Computed values

Compound & Space group & Case & Functional & Mean outward shift of the defect site's first shell of neighbours [Å] & Largest shift of a host atom [Å] \\
\hline
RbSnBi & P63mc & neutral Sn vacancy, 24-atom cell & r2SCAN & -0.131 & 0.138 \\
Fe5Co3B4 & Cm & neutral Co vacancy (next to 4 B, 4 Co and 7 Fe), 36-atom cell & r2SCAN & -0.040 & 0.148 \\
Y$_{3}$Ru$_{2}$Al$_{9}$ & Immm & neutral vacancy on the Al sublattice (8-fold site), 28-atom supercell & r2SCAN & -0.131 & 0.372 \\
Ca$_{2}$Pt$_{3}$Zn & R$\bar{3}$m & neutral vacancy on the Zn sublattice, 24-atom supercell & r2SCAN & 0.024 & 0.074 \\
In$_{2}$Ga$_{3}$Al$_{3}$N$_{8}$ & Cm & neutral vacancy on the N sublattice (site 1 of 8), 32-atom supercell & r2SCAN & -0.044 & 0.141 \\
NaCu$_{2}$H$_{2}$Se$_{2}$O$_{10}$ & C2/m & neutral vacancy on the Cu sublattice, 34-atom supercell & r2SCAN & 0.208 & 0.333 \\
In$_{4}$GaBAs$_{6}$ & P1 & neutral vacancy on the In sublattice (site 3 of 4), 36-atom supercell & r2SCAN & -0.296 & 0.470 \\
Y2C electride & R-3m & neutral C vacancy, 36-atom cell & r2SCAN & 0.114 & 0.117 \\
CdHg$_{2}$S$_{3}$ & Cm & neutral vacancy on the Hg sublattice, 30-atom supercell & PBEsol & -0.168 & 0.175 \\
SnPt$_{3}$SSe$_{7}$ & P3m1 & neutral vacancy on the Se sublattice (site 5 of 7), 48-atom supercell & r2SCAN+D3(BJ) & 0.047 & 0.074 \\
PtCuAl$_{6}$ & Pmmm & neutral vacancy on the Cu sublattice, 32-atom supercell & r2SCAN & -0.014 & 0.090 \\
Zr$_{2}$Ti$_{6}$Si$_{7}$Ge & Cm & neutral vacancy on the Si sublattice (site 3 of 5), 32-atom supercell & r2SCAN & -0.011 & 0.117 \\
MgTiIrRh & F$\bar{4}$3m & neutral Rh-on-Mg antisite, 32-atom supercell & r2SCAN & 0.037 & 0.061 \\
Ti$_{4}$TaNb$_{3}$C$_{8}$ & C2/m & neutral Ta-on-Ti antisite (site 1 of 2), 48-atom supercell & r2SCAN & 0.012 & 0.021 \\
HfSnS$_{2}$Te$_{2}$ & P$\bar{3}$m1 & neutral vacancy on the Sn sublattice, 24-atom supercell & rVV10 & -0.291 & 1.654 \\
AuBiO$_{2}$ & C2/m & neutral Bi-on-Au antisite (site 2 of 2), 32-atom supercell & r2SCAN & 0.355 & 0.786 \\
Ga$_{3}$AlN$_{3}$P & Pm & neutral vacancy on the Ga sublattice (site 1 of 3), 32-atom supercell & r2SCAN & 0.035 & 0.490 \\
coldwellite (Pd$_{3}$Ag$_{2}$S) & - & neutral S-on-Pd antisite, 24-atom supercell & r2SCAN & 0.045 & 0.312 \\
Ir5Co3 & Cmmm & neutral Co-on-Ir antisite (site 1 of 3), 32-atom cell & r2SCAN & -0.024 & 0.031 \\
Ga$_{3}$AlNP$_{3}$ & R3m & neutral vacancy on the P sublattice (site 3 of 3), 32-atom supercell & r2SCAN & 0.035 & 0.191 \\
HfCrPt6 & P4/mmm & neutral Cr vacancy, 32-atom cell & r2SCAN & -0.016 & 0.042 \\
Zn$_{6}$SeTe$_{5}$ & Cm & neutral vacancy on the Te sublattice (site 5 of 5), 36-atom supercell & r2SCAN & -0.106 & 0.889 \\
ZrZn$_{3}$ & P6$_{3}$/mmc & neutral Zn-on-Zr antisite, 24-atom supercell & r2SCAN & -0.107 & 0.399 \\
Hf$_{4}$NiGe & I422 & neutral Ge-on-Ni antisite, 24-atom supercell & r2SCAN & 0.032 & 0.086 \\
MnIr$_{4}$Ga$_{3}$ & I4/mmm & neutral vacancy on the Mn sublattice, 32-atom supercell & r2SCAN & -0.043 & 0.097 \\
In$_{2}$SiS$_{3}$ & P$\bar{1}$ & neutral S-on-In antisite (1-fold site), 36-atom supercell & rVV10 & -1.074 & 1.491 \\
Nb$_{2}$Ni$_{2}$GeSi & P4mm & neutral vacancy on the Nb sublattice (next to 1 Ge, 4 Nb, 4 Ni and 4 Si), 24-atom supercell & r2SCAN & -0.020 & 0.143 \\
Mg$_{2}$NbRh$_{4}$In & P4/mmm & neutral In-on-Nb antisite, 32-atom supercell & r2SCAN & 0.068 & 0.072 \\
PdCuAl$_{2}$ & P4/mmm & neutral Cu-on-Pd antisite, 32-atom supercell & r2SCAN & -0.015 & 0.047 \\
Hf$_{4}$Ti$_{2}$CN$_{5}$ & P3m1 & neutral vacancy on the C sublattice, 48-atom supercell & r2SCAN & 0.047 & 0.050 \\
SrCaTe$_{4}$ & P4/nbm & neutral vacancy on the Sr sublattice, 24-atom supercell & r2SCAN & -0.018 & 0.169 \\
Ga$_{8}$As$_{3}$Sb$_{5}$ & Amm2 & neutral Ga-on-As antisite (site 2 of 2), 32-atom supercell & r2SCAN & -0.028 & 0.065 \\